Li24Nb7PO32 (#160) / hybrid DFT (HSE06) / computed E_g^SOC 5.41 eV / crystal density 3.90 g cm⁻³ / energy above the convex hull of competing phases 50 meV/atom